DFT results

amorphous Ta2O5, interstitial Cu, mean over sites by DFT-HSE06 (remark: this method failed its lab check; a learned potential made the glass; the carrier often lies away from the defect) → transition level above valence band (+1/0) 4.46 eV, transition level below conduction band (+1/0) 0.42 eV, transition level above valence band (0/-1) 4.34 eV, transition level below conduction band (0/-1) 0.54 eV, transition level above valence band (+1/-1) 4.40 eV, transition level below conduction band (+1/-1) 0.48 eV
non-crystalline Si32B45N23 (ρ = 2.459 g/cm³) by r²SCAN+rVV10 (remark: a learned potential made the glass) → Young's modulus 188.639 GPa, mean coordination 4.133, mean bond length 1.857 Å, formation energy -0.222 eV/atom, pressure -0.162 GPa
amorphous B54Al26Ca20 oxide by r²SCAN+rVV10 (remark: a learned potential made the glass) → density 2.488 g/cm³, Young's modulus 64.760 GPa, mean coordination of the cations 4.145, mean bond length 1.823 Å, formation energy -2.906 eV/atom
amorphous Ga83Zn9Sn8 oxide by DFT-r2SCAN (remark: a learned potential made the glass) → static dielectric constant 10.997
non-crystalline Ge33Te16Se51 by r²SCAN+rVV10 (remark: a learned potential made the glass; this method failed its lab check; its conductivities tend to be low) → Allen-Feldman thermal conductivity at 300 K 0.146 W/(m K), thermal diffusivity at 300 K 0.116 mm²/s
amorphous Si35In12Te53 by r²SCAN+rVV10 (remark: a learned potential made the glass) → harmonic heat capacity (500 K) 0.265 J/(g K), harmonic heat capacity (600 K) 0.267 J/(g K)
non-crystalline SiO0.494N1.004 by r²SCAN+rVV10 (remark: a learned potential made the glass) → harmonic heat capacity (500 K) 0.958 J/(g K), harmonic heat capacity (600 K) 1.03 J/(g K)
non-crystalline 33BaO·33SiO2·24.2ZrO2·9.9La2O3 by r²SCAN+rVV10 (remark: a learned potential made the glass) → density 4.837 g/cm³, Young's modulus 66.544 GPa, mean coordination of the cations 5.991, mean bond length 2.352 Å, formation energy -3.412 eV/atom
non-crystalline 65.6ZnO·30.2SnO2·4.2Al2O3 by r²SCAN+rVV10 (remark: a learned potential made the glass) → density 5.814 g/cm³, Young's modulus 108.092 GPa, mean coordination of the cations 4.788, mean bond length 2.007 Å, formation energy -1.772 eV/atom
a-Fe67Co12B21 by DFT-r2SCAN (remark: a learned potential made the glass; this method failed its lab check) → vibrational thermal conductivity at 300 K 0.93 W/(m K)
amorphous Al62Si28Zr10 oxide by r²SCAN+rVV10 (remark: a learned potential made the glass) → density 3.160 g/cm³, Young's modulus 113.358 GPa, mean coordination of the cations 4.505, mean bond length 1.804 Å, formation energy -3.159 eV/atom
amorphous Si64Ca23Zr13 oxynitride with 44% N by r²SCAN+rVV10 (remark: a learned potential made the glass; this method failed its lab check; its conductivities tend to be low) → Allen-Feldman thermal conductivity (600 K) 1.08 W/(m K)
non-crystalline 58.6ZrO2·14.9Ga2O3·26.4WO3 by DFT-r2SCAN (remark: a learned potential made the glass) → static dielectric constant 17.370
non-crystalline Ge10As13Te77 by r²SCAN+rVV10 (remark: a learned potential made the glass; this method failed its lab check; its conductivities tend to be low) → Allen-Feldman thermal conductivity (600 K) 0.127 W/(m K)
a-Co86Zr7B7 by DFT-r2SCAN (remark: a learned potential made the glass; this method failed its lab check) → vibrational thermal conductivity at 300 K 0.91 W/(m K)
non-crystalline Ge7Te38S55 by r²SCAN+rVV10 (remark: a learned potential made the glass; this method failed its lab check; its conductivities tend to be low) → Allen-Feldman thermal conductivity at 300 K 0.144 W/(m K), thermal diffusivity at 300 K 0.112 mm²/s
amorphous Hf64Sr36 oxide by r²SCAN+rVV10 (remark: a learned potential made the glass) → Cahill-Pohl minimum thermal conductivity at 300 K 0.77 W/(m K), Cahill-Pohl minimum thermal conductivity at high temperature 0.83 W/(m K), longitudinal speed of sound 4.36 km/s, transverse speed of sound 2.27 km/s
non-crystalline 75.6HfO2·20.7ZrO2·3.6La2O3 by DFT-r2SCAN (remark: a learned potential made the glass) → static dielectric constant 20.097
non-crystalline 53TiO2·27HfO2·20MgO by DFT-r2SCAN (remark: a learned potential made the glass) → static dielectric constant 21.311
amorphous Ge33Si8S30Se29 by r²SCAN+rVV10 (remark: a learned potential made the glass) → electronic dielectric constant 7.00, static dielectric constant 13.0
amorphous Si85H8C7 at 2.114 g/cm³ by r²SCAN+rVV10 (remark: a learned potential made the glass; this method failed its lab check; its conductivities tend to be low) → Allen-Feldman thermal conductivity (100 K) 0.391 W/(m K), Allen-Feldman thermal conductivity (150 K) 0.510 W/(m K), Allen-Feldman thermal conductivity (200 K) 0.577 W/(m K), Allen-Feldman thermal conductivity (250 K) 0.616 W/(m K), Allen-Feldman thermal conductivity (400 K) 0.666 W/(m K), Allen-Feldman thermal conductivity (500 K) 0.679 W/(m K)
non-crystalline Sr20Ti20O60, aluminum dopant on a titanium site (Al(Ti)), mean over sites by DFT-HSE06 (remark: this method missed its lab check; a learned potential made the glass) → vertical level above valence band (charge 0 to -1) 2.87 eV, vertical level below conduction band (charge 0 to -1) 1.94 eV
non-crystalline Ti33.33O66.67, tungsten dopant on a titanium site (W(Ti)), mean over sites, Fermi level at the valence band's top, against bcc W and ω-Ti by DFT-r2SCAN (remark: the same calculation in HSE06 failed its lab check; a learned potential made the glass) → formation energy (charge +2) -1.24 eV, formation energy (charge +1) 1.46 eV, formation energy (charge 0) 4.39 eV, formation energy (charge -1) 7.26 eV
non-crystalline 65.9ZnO·13.6Ga2O3·20.5MgO by r²SCAN+rVV10 (remark: a learned potential made the glass; this method failed its lab check; its conductivities tend to be low) → Allen-Feldman thermal conductivity at 300 K 0.810 W/(m K), thermal diffusivity at 300 K 0.301 mm²/s